r2SCAN+rVV10 predicts that In7Bi5 [Cm] has an ωp of 4.53 eV, a r.m.s. Fermi speed of 7.29 ×10⁵ m/s, a resistivity–mean free path product (ρλ) of 18.9 ×10⁻¹⁶ Ω m², a smallest intraband plasma frequency of 3.67 eV, a max. plasma freq. of 5.65 eV and a product of bulk resistivity and mean free path (ρ0λ) along the optimal axis of 12.8 ×10⁻¹⁶ Ω m².
r²SCAN gives MgZr3Co8 [R3m, rhombohedral] an ωp of 2.78 eV, a r.m.s. Fermi speed of 1.99 ×10⁵ m/s, a resistivity–mean free path product (ρλ) of 16.0 ×10⁻¹⁶ Ω m², a smallest intraband plasma frequency of 2.65 eV, a max. plasma freq. of 2.84 eV and a product of bulk resistivity and mean free path (ρ0λ) along the optimal axis of 15.3 ×10⁻¹⁶ Ω m².